With DFT (r2SCAN), we obtain for CaScPt2Ga2 (P-3m1) a ρ × λ parallel to the c axis of 19.63 10⁻¹⁶ Ω m².
Calculations on AgCu2Al (P4/mmm) with BLYP yield a volume per atom of 14.9 Å^3/atom.
With DFT-LDA, we obtain for zinc-blende mercury telluride ((001) plane strained biaxially by -3%) an E_strained − E_unstrained of 8.270 meV atom⁻¹ and a mean in-plane normal stress in the tension-positive convention of -1.331 GPa.
Calculations on SrCaZn (P4/nmm) with DFT (r2SCAN) yield a crystal density of 3.070 g/cc, an average distance from each atom to its closest neighbor of 3.242 Å, a lattice constant a of 4.969 Å, a unit-cell edge length c of 8.462 Å and an average distance from the Ca site to its 12 nearest neighbors of 3.558 Å.
Calculations on Na2ZnGeTe4 (I-4) with PET-OMat-S (machine-learned potential) yield a Hill shear modulus of 6.68 GPa, an aggregate Young's modulus Y (VRH) of 18.05 GPa, a c11 of 42.97 GPa, a c12 of 15.57 GPa, a c13 of 17.85 GPa and a c33 of 17.27 GPa.
With PET-OMAD-S (machine-learned potential), we obtain for Sc2HfIn3 (P4/mmm) a wavenumber of the lowest-lying optical phonon at the Brillouin zone centre (negative if imaginary) of 61.90 cm⁻¹.
With MACE-MPA-0 (machine-learned potential), we obtain for Ga5AlP4Sb2 (Pmm2) ((001) plane strained biaxially by -1.5%) a wavenumber of the lowest-lying optical phonon at the Brillouin zone centre (negative if imaginary) of 49.37 cm⁻¹.
With rVV10, we obtain for SnGeSe4 (C2/m) a computed bandgap of 0.00 eV.